DFT results

Ba4Pt8AsP3 (#21) by DFT-r2SCAN → density of electronic states g(E) within roughly 0.4 eV on either side of the Fermi level 0.341 states/eV per atom, energy of mixing ΔE_mix (reference states: BaPt2P and BaPt2As, both in space group I41/amd) -3.829 meV atom⁻¹
Ir3RhAl6 (P3m1), neutral Ir vacancy (site 2 of 3), 30-atom cell by TPSS → density of electronic states g(E) within roughly 0.4 eV on either side of the Fermi level 0.445 states/eV per atom
Ca2Cu7Al3 (#10), In dopant on an Al site (next to 2 Al and 6 Cu), 1-in-6 replacement by DFT-r2SCAN → density of electronic states g(E) within roughly 0.4 eV on either side of the Fermi level 0.411 states/eV per atom
Ba3Zn4Ga2 (#12), Al dopant on a Zn site (next to 2 Ga and 1 Zn), 1-in-12 replacement by DFT-PBEsol (remark: doubtful: the cells may differ in a second way, such as a distortion that only some of them made, so their differences needn't come from the stated change) → density of electronic states g(E) within roughly 0.4 eV on either side of the Fermi level 0.904 states/eV per atom
WAl5 (P6322) by DFT (LDA) → density of electronic states g(E) within roughly 0.4 eV on either side of the Fermi level 0.176 states/eV per atom
Sr2Au3Ga4Sb (#21), Si dopant on a Ga site (site 2 of 3), 1-in-12 replacement by DFT-PBEsol → density of electronic states g(E) within roughly 0.4 eV on either side of the Fermi level 0.360 states/eV per atom
TiPt5Au3 (Imm2) by DFT-PBEsol → density of electronic states g(E) within roughly 0.4 eV on either side of the Fermi level 0.584 states/eV per atom, energy of mixing ΔE_mix (reference states: TiPt8 and TiAu8, both in space group I4/mmm) 12.91 meV atom⁻¹
Mg2Y3Ag (P4/mmm) by vdW-DF3-opt2 → density of electronic states g(E) within roughly 0.4 eV on either side of the Fermi level 1.019 states/eV per atom
Pt2Pd4B (#70), neutral B vacancy, calculated in a cell of 28 atoms by r2SCAN+SOC → density of electronic states g(E) within roughly 0.4 eV on either side of the Fermi level 1.044 states/eV per atom
PtPS (#198) by HSEsol+SOC → density of electronic states g(E) within roughly 0.4 eV on either side of the Fermi level 0.412 states/eV per atom
Hf3VC2As2 (P3m1) by DFT-PBEsol → density of electronic states g(E) within roughly 0.4 eV on either side of the Fermi level 0.438 states/eV per atom
La2PdZn4Ga3 (#115), neutral Ga on the La site, calculated in a cell of 30 atoms by r2SCAN+SOC → density of electronic states g(E) within roughly 0.4 eV on either side of the Fermi level 0.418 states/eV per atom
Ca4Ag3Ge (#166), neutral Ag on the Ge site, calculated in a cell of 32 atoms by DFT-HSE06 → density of electronic states g(E) within roughly 0.4 eV on either side of the Fermi level 0.383 states/eV per atom
Y3RhPd2Sn3 (#157) by DFT-HSE06 → density of electronic states g(E) within roughly 0.4 eV on either side of the Fermi level 0.302 states/eV per atom
Ti4Ni4GeSi3 (Pm), Sc substituting for Ti (next to 1 Ge, 6 Ni and 4 Si), 25% Sc by LDA (VWN) → density of electronic states g(E) within roughly 0.4 eV on either side of the Fermi level 0.651 states/eV per atom
NbRh (#51), Hf dopant on a Nb site (site 2 of 2), 1-in-12 replacement by DFT-r2SCAN → density of electronic states g(E) within roughly 0.4 eV on either side of the Fermi level 0.851 states/eV per atom